WO2(OH)–OWO2OH + H3O⁺(aq) (W–O acid hydrolysis, WO3 cluster model), 1 extra explicit H2O, etchant concentration 1 mol/L, hydrolytic mechanism by LC-ωPBE-D3(BJ)/SMD//B3LYP-D4 (remark: this method missed its lab check; includes the metal's uptake of water; the metal may hold too few waters; with so few waters the separated reactants lie too high, so the etchant seems too reactive; forms with a further bridge, which can be much lower, were left out) -> complexation free energy at 25 °C (reactant complex minus separated reactants) 2.7 kJ mol⁻¹, ΔG_PC relative to isolated reactants (T = 25 °C) 41.9 kJ mol⁻¹
Co diffusion along the coincidence interface of Cu(111) with Ta-terminated trigonal Ta2N(0001), 13:9 coincidence cell, rotation angle 13.9°, Ta2N strained by -1.2% and -1.2% by PBEsol (remark: the same calculation in r2SCAN missed its lab check; an idealized interface) -> E_m of the Co–vacancy complex on Cu sites, ∥ [-101] 1.43 eV, E_m of the Co–vacancy complex on Cu sites, ∥ [1-21] 1.43 eV
hexagonal ZrB2 (zirconium boride) [P6/mmm], Pt hopping between interstitial positions by RPBE on r2SCAN geometries (remark: not checked against measurements; may not be converged with the cell's size; a lower path may be missing) -> highest saddle-point energy along the Pt diffusion path relative to bulk Pt 11.23 eV
AlN(10-10) with one OH on each top Al and one H on each top N, recoil ejection of N from the surface, momentum imparted along the outward normal to N lying 3.08 Å below the uppermost atom and held to the surface by 4 N-Al bonds, 0.93 nm² surface cell at 0 K by r2SCAN molecular dynamics (remark: not checked against measurements; it probably has to squeeze past another atom; from the kinematics of one elastic head-on hit from behind, so not a sputtering threshold) -> minimum incident He ion energy to reach the recoil threshold 27.3 eV, minimum incident Ne ion energy to reach the recoil threshold 19.5 eV, minimum incident Ar ion energy to reach the recoil threshold 24.5 eV, minimum incident Kr ion energy to reach the recoil threshold 38.4 eV, minimum incident Xe ion energy to reach the recoil threshold 54.1 eV, minimum electron kinetic energy needed to reach the recoil threshold 109 keV
HfSiO4 [I41/amd], La on Hf's site next to P on Si's site, charge -2, atom: Si with 4 O at 1.67 to 1.71 Å and 1 P at 2.30 Å, 2.3 Å from the defect by PBEsol ΔSCF on r2SCAN geometries (remark: such values missed their lab check; the frozen core may make Si's shifts 10 to 20% too large) -> Si 2p core-level binding energy shift from the defect-free crystal -0.79 eV
O in-diffusion at Si-terminated IrSi(011), axis order b < a < c, weakest-bound atom of the adsorbed O layer, 5.1 nm⁻² or 4 per cell, with the others on the surface, most stable site (depth ≤ 2.15 Å) to most stable site (depth 2.15–4.3 Å) by rev-vdW-DF2 (remark: not checked against measurements; the layer reconstructs the surface, and other reconstructions may be lower; a whole plane shifted sideways, so it may depend on the slab's size; metastable, as a structure with another adatom moved lies lower; the saddle leads to a state with a displaced host atom; the saddle leads to a state with another adatom moved; not the effective barrier, as the route passes a lower minimum that would trap the atom) -> energy of the saddle point relative to the starting site, without zero-point energy 1.44 eV
HF-mediated Si–Ge bond scission in the SiGe model cluster Si(GeH3)(SiH3)(OH)-GeH3 in water, 3 extra explicit H2O, [etchant] = 1 M, associative pathway by r2SCAN-D4/SMD//B3LYP-D4 (remark: this method missed its lab check; in ωB97M-V/SMD it lies below a neighboring minimum, so is no barrier from that side) -> Gibbs free energy of the first transition state (Si-F bond formation and 2 H transfers) relative to the separated reactants at 25 °C 49.5 kJ mol⁻¹
pristine C54 TiSi2(001), surface Ti atom (bonded to H and 8 Si; level with the adsorbate-free surface's top heavy atom) beside intact adsorbed SiH(NMe2)3, θ = 0.64 nm⁻² by r2SCAN ΔSCF on r2SCAN+rVV10 geometries (remark: its lab check passed, but had no case like this; the thin slab distorts; the surface is metastable, as it has a lower form; its calibration, in a metal, may not carry over) -> E_B(Ti 2p3/2) (E_F = 0, calibrated to one experimental line) 453.82 eV